## gaseous CoO(CH2CHCH2)(CO)2
r2SCAN-D4//ωB97X-D3(BJ) results
remark: the singlet is spin-contaminated, so the true gap may be twice this; a species has a lower, rearranged form
singlet–triplet splitting E(S) − E(T): 37.1 kJ/mol

## P diffusion into the Ru(10-10) surface, 1.4 P atoms/nm² coverage, out of the favoured surface site into the favoured site 2.15 to 4.3 Å below the surface
RPBE on rescaled rev-vdW-DF2 geometries results
remark: not checked against measurements; the saddle leads to a state with a displaced host atom
energy barrier for the entire pathway, neglecting zero-point vibrational energy: 5.21 eV

## interstitial O2 molecule in amorphous In-Ga-Zn oxide (In:Ga:Zn = 4:1:1), mean of void-adjacent sites
HISS + transition-state theory with r2SCAN prefactors results
remark: a learned potential made the glass; not checked against measurements; it may sooner change its charge at most sites; a lower hop is often missed; one hop doesn't show how mobile it is
log10 rate of the lowest-barrier O2 diffusion hop, in s⁻¹, charge state 0, T = 100 °C: -11.1
log10 rate of the lowest-barrier O2 diffusion hop, in s⁻¹, charge state 0, T = 250 °C: -4.4
log10 rate of the lowest-barrier O2 diffusion hop, in s⁻¹, charge state 0, T = 400 °C: -0.8

## amorphous Ga-Zn mixed oxide with a molar Ga-to-Zn ratio of 2:1, Ga atom (bonded to 4 O; 3.97 Å from the defect) at interstitial H (charge -1; as a hydroxyl; nearest metals Ga at 2.4 Å, Zn at 2.5 Å, Zn at 3.1 Å, Ga at 3.1 Å and Zn at 3.2 Å)
r2SCAN meta-GGA results
remark: such values missed their lab check; a learned potential made the glass; it may ionize in a larger cell; metals trap two of the electrons
C_Q(⁷¹Ga): 20.6 MHz
quadrupole asymmetry parameter η: 0.38

## Ni (space group Fm-3m), Ta on Ni's site next to a vacancy of Ni, in the lowest form on its migration path
RPBE results
local magnetic moment on the solute atom: -0.2 μB
defect-induced change in total magnetic moment: -5.0 μB

## amorphous In-Ga mixed oxide with a molar In-to-Ga ratio of 3:1, In atom (bonded to 5 O; 2.54 Å from the defect) at interstitial H (charge +1; as a hydroxyl; nearest metals In at 2.5 Å, In at 2.7 Å, In at 2.9 Å, In at 3.2 Å and In at 3.3 Å)
HSE06 on r2SCAN geometries results
remark: such values missed their lab check, which had only other elements; a learned potential made the glass; the sign means little, as η is near 1
¹¹⁵In quadrupolar coupling constant C_Q: 279 MHz

## precursor complex in the gas-phase ligand metathesis of TaH(CH3O)4 with AlH3 giving TaH2(CH3O)3 and AlH2(CH3O), singlet state
PBE0-D3(BJ)//ωB97X-D3(BJ) results
remark: not checked against measurements
relative enthalpy at 298 K (vs. separated reactants): -140.5 kJ/mol

## A-La2O3, oxygen-site fluorine paired with lanthanum-site germanium, charge -1, spin 1/2, on the O site with 4 La at a mean 2.39 Å, about C1 symmetry, nucleus: O with 1 Ge at 1.93 Å and 3 La at 2.37 to 2.56 Å, 1.93 Å from the atom with the most spin
HSE06 hybrid DFT results
remark: this charge is never the stable one
smallest-magnitude principal value of the ¹⁷O hyperfine tensor: 1.68 MHz
¹⁷O A-tensor eigenvalue of intermediate magnitude: 2.35 MHz
largest-magnitude principal value of the ¹⁷O hyperfine tensor: -28.9 MHz
core-polarization contribution to the ¹⁷O isotropic hyperfine coupling constant: 8.18 MHz

## bulk MgF2 (space group P42/mnm), etch reaction MgF2(s) + 2 PEt3(g) → MgF2(PEt3)2(g)
r2SCAN+rVV10 results
total reaction energy per atom removed: 2.17 eV

## amorphous In-Zn mixed oxide with a molar In-to-Zn ratio of 5:1, O atom (bonded to 4 In; 3.41 Å from the defect) at interstitial H (charge -1; as a hydroxyl; nearest metals Zn at 2.5 Å, In at 2.6 Å, In at 2.6 Å, In at 2.7 Å and In at 3.1 Å)
r2SCAN meta-GGA results
remark: such values missed their lab check; a learned potential made the glass; it may ionize in a larger cell; metals trap two of the electrons, and in HSE06 such forms are almost never as stable as charge +1; includes a lasting rearrangement of the glass
electric quadrupole coupling constant C_Q of the O-17 nucleus: -1.66 MHz
quadrupole asymmetry parameter η: 0.73

## orthorhombic ZrSi2 (space group No. 63), fluorine diffusing interstitially
r2SCAN+rVV10 on rescaled r2SCAN geometries results
remark: not checked against measurements
migration energy E_m within the (010) plane excluding ZPE: 0.63 eV
activation energy for migration in the (010) plane including r2SCAN zero-point energy: 0.60 eV

## reaction Ru(chd)(CO)3* → Ru(CO)3* + chd* on Al/Ru-terminated RuAl(110), chd: 1,3-cyclohexadiene
optB88-vdW//rev-vdW-DF2 results
remark: this method puts whole depositions too far uphill
reaction energy with each species adsorbed separately: -0.38 eV